compound  space group  theory  calculated energy gap [eV]
tetragonal Pd$_4$Au$_4$Sn  I4/mmm  HSE06  0.00